Computed values

SiO(SO3) [Pnma], gap: G0W0
functional: derived from HSE06, and from the Bethe-Salpeter equation (on r2SCAN's bands, from G0W0's gap), with any spin-orbit correction
excitation energy of the lowest optically active exciton, including any spin-orbit correction: 6.27 eV

(30-31)-oriented YSb surface [#187]
functional: r²SCAN
remark: perhaps lowered by a distortion
specific surface energy: 0.88 J/m^2

Ca2InGa2GeSi2O12F [#11]
functional: HSE
calculated minimum direct band gap: 5.21 eV

Ca5Al2Sb6 [#55], gap: HSE06, wavelength: 365, period: 100, width: 30, height: 100
functional: r2SCAN with the gap of HSE06, with independent particles
real part of the film's complex refractive index at 365 nm: 3.95
imaginary part of the film's refractive index at 365 nm: 2.36